Simulation summary

monoclinic CmMo2O7F (space group P2/c)
functional: r2SCAN meta-GGA
shortest Mo–O bond length: 1.70 Å
shortest Cm–F bond length: 2.24 Å

tetragonal Zn3Au12Cu (space group P4/mmm)
functional: r2SCAN meta-GGA
nearest-neighbour Au–Au distance: 2.83 Å
shortest Cu–Au bond length: 2.83 Å
shortest Au–Zn bond length: 2.84 Å